Computed values

cubic yttrium oxide, F_O-Zr_Y
functional: PBE0
binding energy of the complex (energy cost of separating the pair) for F_O^{•} + Zr_Y^{•} → (F_O-Zr_Y)^{••}: -0.40 eV
binding energy of the complex (energy cost of separating the pair) for F_O^{×} + Zr_Y^{•} → (F_O-Zr_Y)^{•}: 0.15 eV
binding energy of the complex (energy cost of separating the pair) for F_O′ + Zr_Y^{•} → (F_O-Zr_Y)^{×}: 0.50 eV
binding energy of the complex (energy cost of separating the pair) for F_O′ + Zr_Y^{×} → (F_O-Zr_Y)′: 0.36 eV
binding energy of the complex (energy cost of separating the pair) for F_O′ + Zr_Y′ → (F_O-Zr_Y)′′: 0.15 eV

tetragonal lead titanate (space group P4mm), Nb_Ti defect
functional: r²SCAN with HSE06 band edges
remark: further charges may be stable
number of unpaired electrons in the +1 charge state: 0.00
number of unpaired electrons in the 0 charge state: 1

CsNaTiO3 (space group Cmcm), Cs on Na's site, in the growth that favours it most
functional: r²SCAN with HSE06 band edges
ΔH_f (E_F = E_VBM + E_g/2): 1.65 eV

Ba4AgZn3 (space group Pmm2), (001) surface, ending in Ba over Zn, Zn, Ba, Ba and Ag
functional: r2SCAN
work function φ: 1.98 eV

Tb6FeBi2 (space group P-62m), (10-10) surface, ending in Tb over Bi and Tb
functional: r²SCAN+rVV10
specific surface energy: 1.03 J m-2

Bi6HfO8(PO4)2 (space group C2), N on O's site, site 2b at 0 0.76 0.5
functional: r²SCAN with HSE06 band edges
remark: further charges may be stable
number of unpaired electrons in the +3 charge state: 2
number of unpaired electrons in the -1 charge state: 0.00

Sr2NdBiO6 (space group P21/c), (010) surface, ending in O over O and SrO, from the bulk band edges
functional: HSE06
remark: 4f levels left out
electron affinity χ: 3.39 eV

alpha-alumina (space group R-3c), F_O-v_O
functional: HSE06
remark: F_O–v_O(-2) has rearranged away from the named sites; shallow levels aren't counted
most negative stable charge state: -2 e